We ran GGA-PBEsol on Sn4Rh4La3 in #71 (using the La3Rh4Ge4 cell parameters) and found that its average DOS within approximately ±0.4 eV of the Fermi level is 0.593 states/eV per atom. We ran PET-MAD-S 1.6 (machine-learned potential) on MAX-phase GaZr2C and found that its c44 is 88.00 GPa, its isotropic Poisson ratio (VRH) is 0.197, its longitudinal wave velocity of the polycrystalline aggregate is 6.203 km s⁻¹, its polycrystalline transverse sound velocity is 3.810 km s⁻¹ and its Debye temperature derived from elastic moduli is 486.7 K.